r2SCAN's bands fitted to HSE06's (with spin-orbit coupling) predicts that PbCu2O2 (C2/c) has a HSE06+SOC band gap of the bands used of 1.57 eV.